With r2SCAN meta-GGA, we obtain for strontium rhodium tantalum oxide (Sr₈Rh₃TaO₁₆) [I-4, tetragonal] a plasma energy of 1.55 eV, an RMS Fermi velocity of 2.40 ×10⁵ m/s, a ρ·λ of 53.6 ×10⁻¹⁶ Ω m², an ωp,min of 0.09 eV, a plasma frequency along the direction where it is highest of 1.89 eV and a figure of merit ρλ along the optimal transport axis of 35.8 ×10⁻¹⁶ Ω m².
Calculations on Sc6ZnP2S3 [C2/m] with r2SCAN meta-GGA yield a DOS at the Fermi level of 0.35 per eV per atom.
Calculations on rubidium calcium cerium selenide (Rb₂CaCe₂Se₆) [C2/m, monoclinic] with r2SCAN+rVV10 yield a rubidium 4p occupation number per atom of 6.0, a normalized first moment of the occupied Rb 4p projected density of states about the VBM of -10.03 eV, a cerium 5d occupation number per atom of 2.1, a cerium 4f occupation number per atom of 1.0, a normalized first moment of the occupied Ce 4f projected density of states about the VBM of -0.39 eV and a selenium 4p occupation number per atom of 4.7.
Calculations on the Hf-Nb-Rh compound Hf₆NbRh₅ [Immm, orthorhombic] with r2SCAN meta-GGA yield an enthalpy of formation of -0.76 eV per atom.
Calculations on Ba₉Ge₃N₂ [P-3m1, trigonal] with r2SCAN meta-GGA yield a ρ of 5.17 g/cm^3.
Calculations on C₁₂H₂₄Br₂FeN₂₄O₆ [P-1, triclinic] with r2SCAN+rVV10 yield an elastic constant C11 of 30.7 GPa, an elastic constant C12 of 20.6 GPa, an elastic constant C13 of 20.7 GPa, an elastic constant C22 of 42.6 GPa, an elastic constant C23 of 20.5 GPa and an elastic constant C33 of 89.0 GPa.
Calculations on potassium sodium iodide (K₅NaI₆) [C2/m, monoclinic] with r2SCAN+rVV10 yield a ΔE_hull of 8 meV atom⁻¹, a cohesive energy (E_coh) of 2.85 eV per atom, a ρ of 3.29 g/cm^3 and a ΔHf (incl. SOC) of -1.634 eV per atom.
With r2SCAN meta-GGA, we obtain for gallium titanium selenide (GaTi₄Se₈) [R-3m, rhombohedral] a N_4s(EF) of Ga in states/(eV·Ga atom) of 0.064, a N_4p(EF) of Ga in states/(eV·Ga atom) of 0.027, a N_3d(EF) of Ti in states/(eV·Ti atom) of 0.99 and a N_4p(EF) of Se in states/(eV·Se atom) of 0.077.